First-principles data

crystal  symmetry  system  method  remark  result
Mo  Im-3m  Sn on Mo's site next to a vacancy of Mo, in the lowest form on its migration path  DFT (PBEsol)  this method missed its lab check  V_rel -2.3 Å³
one Ru atom on free-standing monolayer 1H-MoS2 with one S vacancy in the upper face, at 4% biaxial tension  -  -  HSE06+rVV10 on r2SCAN+rVV10 geometries  the same calculation in r2SCAN+rVV10 missed its lab check  adsorption energy at the most stable site, relative to the isolated atom (positive = bound) 4.96 eV; energy at the penetration transition state, referenced to the free atom -2.72 eV; energy of the most strongly bound site measured from the adatom state on the pristine sheet -2.19 eV; transition-state energy for passing through the sheet, relative to an adatom on the pristine sheet 0.05 eV
gas-phase dissociative electron attachment e⁻ + InH2(SMe) → InH2 + SMe⁻  -  -  ωB97M-V//ωB97X-D3(BJ)  not checked against measurements  thermochemical threshold at 0 K 1.31 eV
HZO (HfZrO4)  Pc  Co_Hf, net spin moment: 5 μB for charge 0, 4 μB for charge -1  HISS  the same atoms are lower as another defect; the host also self-traps holes; such values missed their lab check  vertical photoluminescence energy for hole capture at charge -1 0.21 eV; vertical photoionization energy for hole emission from charge state 0 2.93 eV